Calculated properties

CsZn₄As₃ (cesium zinc arsenide) (space group No. 123), neutral vacancy on the As sublattice (8-fold site), 32-atom cell, from the pure elements by MS0 (remark: doubtful: it includes the strain energy of another functional's geometry) => defect formation energy 1.37 eV
Ca$_2$Zn$_2$As$_3$ (space group No. 2), neutral V$_{Ca}$ (10-fold site), 28-atom supercell, elemental reference states by PET-OMAD-S (machine-learned potential) => defect formation energy 3.78 eV
HfZrCu6 (space group Pmm2), neutral Zr vacancy, 32-atom cell, from the pure elements by hybrid DFT (HSE06) (remark: doubtful: it includes the strain energy of another functional's geometry) => defect formation energy 2.20 eV
ordered CdS$_{0.6}$Te$_{0.4}$ (space group No. 8), neutral Cd$_{Te}$ (site 1 of 2), 30-atom supercell, elemental reference states by DFT (LDA) (remark: doubtful: it includes the strain energy of another functional's geometry) => defect formation energy 2.70 eV